DFT results

- tetragonal barium gold antimonide (Ba₂AuSb) [No. 123]: LDA mean atomic volume 32.5 A^3/atom
- trigonal Ir-Ni compound Ir₂Ni [No. 164], uniaxial strain ∥ [112̄0]: +2%, transverse dimensions constant: HSE calculated electronic band gap 0.00 eV
- orthorhombic Nb-Pd compound NbPd [No. 51]: PET-OMat-S (machine-learned potential) formation energy from the elements -0.27 eV atom⁻¹
- monoclinic AuAsTe₄ [No. 12], uniaxial strain ∥ [100]: +1.5%: HSE mean atomic volume 26.5 A^3/atom
- trigonal HfZr₂S₄Se₂ [No. 164]: PET-OMat-S+D3(BJ) (machine-learned potential) bulk modulus B0 41 GPa
- TaGe [I41md]: PET-OMat-S (machine-learned potential) mean atomic volume 18.1 A^3/atom
- hexagonal Zr-Ag-Cu compound ZrAgCu [No. 187]: r2SCAN+rVV10 (ρλ)_ab 12.00 10⁻¹⁶ Ω m², c-axis resistivity–mean free path product 8.575 10⁻¹⁶ Ω m²
- trigonal CaAl₂SiGeO₈ [No. 143]: LDA (remark: doubtful: it includes the strain energy of another functional's geometry) formation energy from the elements -3.07 eV atom⁻¹
- tetragonal Rb₆Au₄BrCl [No. 139]: r2SCAN+D4 mean high-frequency relative permittivity 4.276, zero-frequency electronic refractive index (directional average) 2.068
- HfPtCu4 [F-43m]: PET-OMat-S (machine-learned potential) (remark: without LO-TO splitting) highest phonon wavenumber at q = 0 (without LO–TO splitting) 347 1/cm
- orthorhombic In₄AuSbAs₄ [No. 44]: r²SCAN formation energy from the elements -0.21 eV atom⁻¹
- Zn2Sn2AsBi3 [C2]: SevenNet-l3i5 (machine-learned potential) VRH shear modulus G 9.05 GPa, E_VRH 25.14 GPa, maximum phonon frequency at Γ (simulation cell) 202.7 1/cm, Poisson's ratio νH in the Hill approximation 0.389, speed of sound (longitudinal, polycrystalline) 2.738 km s⁻¹, vt (polycrystal) 1.166 km s⁻¹